{"compound": "C30H46", "space_group": "P-1", "method": "r2SCAN+rVV10", "average QTAIM atomic volume of C [Å^3]": 8.3, "average QTAIM atomic volume of H [Å^3]": 6.8}
{"compound": "C5H2AgN5", "space_group": "Pna21", "method": "r2SCAN+rVV10", "average QTAIM atomic volume of Ag [Å^3]": 20.8, "average QTAIM atomic volume of C [Å^3]": 7.6, "average QTAIM atomic volume of N [Å^3]": 15.4, "average QTAIM atomic volume of H [Å^3]": 3.0}
{"compound": "Pd7Zn", "space_group": "I4/mmm", "method": "r2SCAN", "average QTAIM atomic volume of Pd [Å^3]": 15.2, "average QTAIM atomic volume of Zn [Å^3]": 10.9}
{"compound": "Fe7Ir", "space_group": "P4/mmm", "method": "r2SCAN", "average QTAIM atomic volume of Fe [Å^3]": 11.3, "average QTAIM atomic volume of Ir [Å^3]": 18.6}
{"compound": "NiGe(BO3)2", "space_group": "R-3", "method": "r2SCAN+U", "average QTAIM atomic volume of Ni [Å^3]": 8.8, "average QTAIM atomic volume of Ge [Å^3]": 5.9, "average QTAIM atomic volume of B [Å^3]": 1.4, "average QTAIM atomic volume of O [Å^3]": 11.4}
{"compound": "Y6Ag5Ga", "space_group": "Cmmm", "method": "r2SCAN", "average QTAIM atomic volume of Y [Å^3]": 17.2, "average QTAIM atomic volume of Ag [Å^3]": 30.2, "average QTAIM atomic volume of Ga [Å^3]": 30.5}
{"compound": "Nb2CSe2", "space_group": "R-3m", "method": "r2SCAN+rVV10", "average QTAIM atomic volume of Nb [Å^3]": 12.0, "average QTAIM atomic volume of C [Å^3]": 12.2, "average QTAIM atomic volume of Se [Å^3]": 25.6}
{"compound": "Cr3Ir", "space_group": "Pm-3n", "method": "r2SCAN", "average QTAIM atomic volume of Cr [Å^3]": 10.6, "average QTAIM atomic volume of Ir [Å^3]": 20.6}
{"compound": "Cs2EuCl5", "space_group": "Pnma", "method": "r2SCAN+rVV10", "average QTAIM atomic volume of Cs [Å^3]": 38.6, "average QTAIM atomic volume of Eu [Å^3]": 16.8, "average QTAIM atomic volume of Cl [Å^3]": 34.3}
{"compound": "CsK2LiCl4", "space_group": "Cmcm", "method": "r2SCAN+rVV10", "average QTAIM atomic volume of Cs [Å^3]": 39.6, "average QTAIM atomic volume of K [Å^3]": 20.8, "average QTAIM atomic volume of Li [Å^3]": 3.7, "average QTAIM atomic volume of Cl [Å^3]": 38.6}
{"compound": "Cd2PuO5", "space_group": "Cmcm", "method": "r2SCAN+U", "average QTAIM atomic volume of Cd [Å^3]": 15.6, "average QTAIM atomic volume of Pu [Å^3]": 14.3, "average QTAIM atomic volume of O [Å^3]": 15.7}
{"compound": "NaCu(IO3)3", "space_group": "P-1", "method": "r2SCAN", "average QTAIM atomic volume of Na [Å^3]": 9.0, "average QTAIM atomic volume of Cu [Å^3]": 9.2, "average QTAIM atomic volume of I [Å^3]": 17.1, "average QTAIM atomic volume of O [Å^3]": 15.4}
{"compound": "Cr3TeBr7", "space_group": "P3m1", "method": "r2SCAN+U+rVV10", "average QTAIM atomic volume of Cr [Å^3]": 10.7, "average QTAIM atomic volume of Te [Å^3]": 35.5, "average QTAIM atomic volume of Br [Å^3]": 32.3}
{"compound": "ZrMoP", "space_group": "P-62m", "method": "r2SCAN", "average QTAIM atomic volume of Zr [Å^3]": 13.1, "average QTAIM atomic volume of Mo [Å^3]": 16.9, "average QTAIM atomic volume of P [Å^3]": 17.8}
{"compound": "Ti5Nb5Sb6", "space_group": "Amm2", "method": "r2SCAN", "average QTAIM atomic volume of Ti [Å^3]": 11.8, "average QTAIM atomic volume of Nb [Å^3]": 18.4, "average QTAIM atomic volume of Sb [Å^3]": 25.8}
{"compound": "Li2InSn", "space_group": "Pmmn", "method": "r2SCAN", "average QTAIM atomic volume of Li [Å^3]": 3.9, "average QTAIM atomic volume of In [Å^3]": 32.9, "average QTAIM atomic volume of Sn [Å^3]": 39.3}
{"compound": "diammonium hexachloroplatinate ((NH4)2PtCl6)", "space_group": "Fm-3m", "method": "r2SCAN+rVV10", "average QTAIM atomic volume of N [Å^3]": 14.5, "average QTAIM atomic volume of H [Å^3]": 2.8, "average QTAIM atomic volume of Pt [Å^3]": 14.2, "average QTAIM atomic volume of Cl [Å^3]": 27.4}
{"compound": "CsK2OsBr8", "space_group": "P2/m", "method": "r2SCAN+rVV10", "average QTAIM atomic volume of Cs [Å^3]": 38.5, "average QTAIM atomic volume of K [Å^3]": 20.4, "average QTAIM atomic volume of Os [Å^3]": 15.5, "average QTAIM atomic volume of Br [Å^3]": 35.2}
{"compound": "AgSn", "space_group": "P21/m", "method": "r2SCAN", "average QTAIM atomic volume of Ag [Å^3]": 20.1, "average QTAIM atomic volume of Sn [Å^3]": 23.8}
{"compound": "CeNi4Cd", "space_group": "F-43m", "method": "r2SCAN", "average QTAIM atomic volume of Ce [Å^3]": 17.5, "average QTAIM atomic volume of Ni [Å^3]": 13.0, "average QTAIM atomic volume of Cd [Å^3]": 16.6}
{"compound": "TmAgSn", "space_group": "P-62m", "method": "r2SCAN", "average QTAIM atomic volume of Tm [Å^3]": 17.4, "average QTAIM atomic volume of Ag [Å^3]": 22.3, "average QTAIM atomic volume of Sn [Å^3]": 28.7}
{"compound": "Na3La2NpS6", "space_group": "C2/m", "method": "r2SCAN+rVV10", "average QTAIM atomic volume of Na [Å^3]": 9.5, "average QTAIM atomic volume of La [Å^3]": 21.0, "average QTAIM atomic volume of Np [Å^3]": 21.0, "average QTAIM atomic volume of S [Å^3]": 34.0}
{"compound": "Rb6NbI12", "space_group": "R-3", "method": "r2SCAN+rVV10", "average QTAIM atomic volume of Rb [Å^3]": 29.8, "average QTAIM atomic volume of Nb [Å^3]": 14.3, "average QTAIM atomic volume of I [Å^3]": 55.3}
{"compound": "Hf2TaZn6", "space_group": "P6/mmm", "method": "r2SCAN", "average QTAIM atomic volume of Hf [Å^3]": 15.3, "average QTAIM atomic volume of Ta [Å^3]": 17.1, "average QTAIM atomic volume of Zn [Å^3]": 16.0}